Computed values

tetragonal Sn<sub>2</sub>Mg<sub>2</sub>Ba in P4/nmm, (1 0 0) facet, 4.9 Å thick film / HSE06 / calculated energy gap 0.00 eV
Rb2Se5 in C2/m, neutral Se vacancy (4-fold site), 28-atom cell, Se-rich / OFR2 / formation energy 1.15 eV
orthorhombic Ga<sub>6</sub>V<sub>6</sub>Hf in Immm, neutral antisite Hf on the vanadium sublattice (Hf<sub>V</sub>) (site 2 of 2), 26-atom simulation cell, with respect to the elemental phases / rev-vdW-DF2 (remark: doubtful: it includes the strain energy of another functional's geometry) / formation energy 0.83 eV
monoclinic V<sub>2</sub>ZrTe<sub>6</sub> in C2/m, free-standing 2D crystal, 1 ML / HSE06+D3(BJ) (remark: doubtful: the cells may differ in a second way, such as a distortion that only some of them made, so their differences needn't come from the stated change) / magnetic moment 0.36 μ_B/atom
monoclinic Al<sub>4</sub>Mo in Cm, Bi-for-Mo substitution (Bi<sub>Mo</sub>) (11-fold site), 1 of 6 replaced / PET-OMat-S (machine-learned potential) / substitution energy 3.56 eV
tetragonal RhBaB in P4/nmm, (1 0 0) facet, 9.7 Å thick film / r²SCAN / surface energy per unit area 1.00 J/m2
rhombohedral ZrCaP<sub>2</sub> in R3m, (11-20) facet, 9.4 Å thick film / HSE06 / calculated energy gap 0.22 eV
SiO2 in P212121, Sn substituting for Si (site 1 of 2), 12.5% Sn / mBEEF / calculated largest energy gap near the Fermi level 4.714 eV / calculated HOMO-LUMO energy gap ΔE<sub>HL</sub> 4.714 eV [lab value: undoped SiO2 (amorphous, fused silica): band gap = 9.0 eV (298 K)]
Sr3SSe2 in Immm, (010) surface, 9.2 Å film / HSE06 / mean nearest-neighbour (NN) spacing 3.053 Å / separation of the film's two opposite outermost atomic planes 6.287 Å / min. internuclear distance 2.998 Å
monoclinic Ga<sub>2</sub>NAs in Pm, neutral Ga vacancy (V<sub>Ga</sub>) (site 3 of 6), 24-atom simulation cell, with respect to the elemental phases / BEEF-vdW (remark: doubtful: it includes the strain energy of another functional's geometry) / formation energy 1.01 eV
monoclinic MoHf<sub>2</sub>O<sub>6</sub> in C2/m / r²SCAN / ρ<sub>calc</sub> 9.179 g/cm3 / mean nearest-neighbour (NN) spacing 2.064 Å / b 3.300 Å / unit cell dimension c 4.037 Å / lattice parameter β (conventional cell) 104.9 deg / average distance from Hf to its 7 nearest neighbors 2.141 Å
orthorhombic Bi<sub>2</sub>LaSb<sub>2</sub> in Cmcm, (1 1 0) facet, 8.8 Å thick film / LDA / density of states within about 0.2 eV of the Fermi energy 0.608 states/eV per atom
tetragonal Mg<sub>3</sub>CaBa<sub>2</sub> in P4/mmm, Zr-for-Ca substitution (Zr<sub>Ca</sub>), Zr doping level: 25% / optB88-vdW / density of states within about 0.4 eV of the Fermi energy 0.890 states/eV per atom
ilmenite-type ZnGeO3 in R-3, Ni substituting for Ge, 1 in 8 / r²SCAN / lattice parameter a 4.956 Å / unit cell dimension c 13.83 Å / average of the 6 shortest interatomic distances from the doping site 1.880 Å / relative change in mean atomic volume -0.607 %
orthorhombic Cu<sub>3</sub>BaO<sub>4</sub> in Cmmm, Si-for-Cu substitution (Si<sub>Cu</sub>) (site 1 of 2), 1 of 12 replaced / r²SCAN / lattice parameter a 5.553 Å / b 10.97 Å / unit cell dimension c 3.948 Å / average of the 4 shortest interatomic distances from the doping site 1.699 Å / relative change in mean atomic volume 0.634 %
MgHg2SeTe2 in Cm, (010) surface, 6.8 Å film / HISS+SOC / ionisation energy 5.91 eV
monoclinic Sc<sub>4</sub>N<sub>2</sub>Se<sub>3</sub> in C2/m, (0 1 0) facet, 3.7 Å thick film / r2SCAN+SOC (remark: doubtful: it includes the strain energy of another functional's geometry) / surface energy per unit area 0.79 J/m2
monoclinic Cu<sub>2</sub>LaF<sub>6</sub> in C2/m / HISS / highest spin moment of any atom 0.448 Bohr magnetons
tetragonal LiO<sub>2</sub>Cl in P4<sub>2</sub>/ncm / MVS (remark: doubtful) / direction-averaged hole mass m<sub>h</sub> (harmonic mean) 5.147 mₑ
tetragonal Zn<sub>5</sub>NbHf<sub>4</sub> in P4/mmm / GGA-PBEsol (remark: doubtful) / density of states within about 0.2 eV of the Fermi energy 0.514 states/eV per atom
monoclinic Ni<sub>3</sub>Pt<sub>4</sub>W<sub>2</sub> in C2/m / GGA-PBEsol / V/N 13.5 Å³/atom
orthorhombic PdCs<sub>2</sub>H<sub>2</sub> in Pnnm, Au-for-Pd substitution (Au<sub>Pd</sub>), 1 of 6 replaced / HSE06 (remark: doubtful: it includes the strain energy of another functional's geometry) / substitution energy 1.03 eV
Hf3C2Sb in P63/mmc / GGA-PBEsol / density of states within about 0.4 eV of the Fermi energy 0.325 states/eV per atom
triclinic GaIn<sub>2</sub>BNP<sub>3</sub> in P1 / PBEsol+D3(BJ) (remark: doubtful: it includes the strain energy of another functional's geometry) / ΔE<sub>mix</sub> vs. Cm Ga<sub>3</sub>BNP<sub>3</sub> and Cm In<sub>3</sub>BNP<sub>3</sub> -8.099 meV atom⁻¹